SrB2Se4 [I422, #97]
functional: derived from G0W0 with the Bethe-Salpeter equation (from r²SCAN) and from G0W0 from r²SCAN
ratio of the lowest singlet exciton's binding energy to G0W0's least direct gap: 5.5 %

Li2B2Se5 [C2/c, #15]
functional: derived from the Wannier-Mott model (on r²SCAN's masses and permittivity) and from G0W0 from r²SCAN
ratio of the lowest singlet exciton's binding energy to G0W0's least direct gap: 4.7 %